Computed values

Q: What does DFT (PBEsol) give for W on B's site in cubic BAs (space group F-43m) (charge -1, W relaxed off the site, like an interstitial beside a vacancy) (remark: rough, as its electronic state depends on the k-points; sensitive to a small gap between the defect's levels)?
A: The W–B bond-stretching force constant (closest B atom among the neighbours of W and of its original site) is 9.5 eV/Å², the spring constant for stretching between tungsten and each of the 2nd through 3rd closest boron atoms adjacent to it or to its initial position is 7.8 eV/Å², the W–As bond-stretching force constant (closest As atom among the neighbours of W and of its original site) is 8.5 eV/Å², the spring constant for stretching between tungsten and each of the 2nd through 3rd closest arsenic atoms adjacent to it or to its initial position is 9.0 eV/Å², the radial force constant for the 4th to 5th shortest W–As contacts (counting As atoms neighbouring W or its unrelaxed site) is 8.1 eV/Å² and the longitudinal spring constant between tungsten and its 6th nearest arsenic atom among the neighbors of its relaxed and initial positions is 7.8 eV/Å².